Simulation summary

Formula  Functional  Density of states within about 0.4 eV of the Fermi level [states/eV per atom]
TiAs2-type HfSb2  DFT-PBEsol  0.304